Crystal & Symmetry & System & Functional & Remark & Result \\
\hline
BaNiSO & Cmcm & - & PBEsol+DMFT & - & largest lasting moment of a d shell in the paramagnet 1.808 μB; largest instantaneous moment of a d shell 1.870 μB \\
rhombohedral CsBaF$_3$ & R3c, rhombohedral & lattice parameters set to FrBaF$_3$ values & HSE06 & - & mean distance to the nearest neighbour 2.678 Å; mean distance from the Cs site to its 6 nearest neighbours 3.120 Å \\
Ru2CuAl6 & P-3m1 & - & PBEsol & - & bulk modulus 118 GPa \\
HfRuVSi2 & I-4m2 & - & HISS & - & calculated band gap 0.00 eV \\
K2MgGeS4 & I-42m & - & r²SCAN+D3(BJ)-ATM & - & formation energy -1.31 eV per atom \\
orthorhombic Ca$_2$CdO$_3$ & Immm, orthorhombic & - & PBEsol & without LO-TO splitting & highest zone-center phonon frequency 410 cm⁻¹ \\
orthorhombic CuSbS & Pmn2$_1$, orthorhombic & - & PBEsol & - & lattice constant a 3.658 Å; lattice constant b 5.122 Å; lattice constant c 6.073 Å; density 6.344 g/cm³; mean distance to the nearest neighbour 2.410 Å \\
trigonal NaLi$_2$YP$_2$ & P$\bar{3}$m1, trigonal & - & HSE06 & - & calculated band gap 1.08 eV \\
tetragonal Pb$_5$SSe$_4$ & I4/mmm, tetragonal & - & PBEsol & - & volume 27.9 Å³ per atom \\
monoclinic VGe$_2$I$_6$ & C2/m, monoclinic & - & r²SCAN+rVV10 & - & mean electron effective mass 0.41 electron masses \\
orthorhombic Si$_4$C$_3$Ge & Pmm2, orthorhombic & biaxially strained by +2% in the (001) plane & r2SCAN & - & strain normal to the (001) plane -1.539 % \\
tetragonal Li$_2$BaHfO$_4$ & I$\bar{4}$2m, tetragonal & lattice parameters set to Li$_2$BaTiO$_4$ values & HSE06 & without LO-TO splitting & highest zone-center phonon frequency 714 cm⁻¹ \\
tetragonal tin monocarbide & P4$_2$/mnm, tetragonal & uniaxial [001] strain of +1%, laterally clamped & r²SCAN+D3(BJ)-ATM & doubtful & static dielectric constant 12.6 \\
tetragonal TiV$_2$Mn$_3$ & P4/mmm, tetragonal & - & PET-OMat-S (machine-learned potential) & - & lowest optical phonon at the zone centre (negative if imaginary) 116.9 cm⁻¹ \\
tetragonal Pb$_4$MgTeSe$_4$ & I4/m, tetragonal & - & PBEsol & - & mean electron effective mass 0.17 electron masses \\
orthorhombic BaPd$_2$Zn$_2$ & Fmmm, orthorhombic & - & MACE-MPA-0 (machine-learned potential) & - & volume 22.0 Å³ per atom \\
tetragonal PbMg$_4$SeTe$_4$ & I4/mmm, tetragonal & at a pressure of 6 GPa & r2SCAN & - & lattice constant a 4.112 Å; lattice constant c 28.98 Å; density 6.057 g/cm³; mean distance to the nearest neighbour 2.832 Å; shortest distance from Pb to its first shell of neighbours 2.908 Å; longest distance from Pb to its first shell of neighbours 3.046 Å \\
Ba2SiAl & R3m & - & r2SCAN & - & formation energy -0.37 eV per atom \\
monoclinic AuPbCl$_3$ & Pm, monoclinic & - & r2SCAN & - & lowest optical phonon at the zone centre (negative if imaginary) 41.90 cm⁻¹; mean electronic relative permittivity 3.573; long-wavelength refractive index (mean over directions) 1.890 \\
rhombohedral Ba$_2$AuCu & R3m, rhombohedral & -2.4% [1$\bar{1}$00] uniaxial strain & PET-OMAD-S (machine-learned potential) & - & lowest optical phonon at the zone centre (negative if imaginary) 47.21 cm⁻¹ \\
rhombohedral TlBiF$_4$ & R$\bar{3}$m, rhombohedral & - & r2SCAN & - & mean electron effective mass 0.56 electron masses \\
rhombohedral RbYTe$_2$ & R$\bar{3}$m, rhombohedral & lattice parameters set to RbScTe$_2$ values & DD-PBE0 & - & calculated band gap 1.73 eV \\
tetragonal AgCuAl$_2$Se$_4$ & I$\bar{4}$, tetragonal & - & PBEsol & - & formation energy -0.58 eV per atom \\
tetragonal Sc$_2$RhAu & P4/mmm, tetragonal & - & PBEsol & - & lowest optical phonon at the zone centre (negative if imaginary) 82.81 cm⁻¹ \\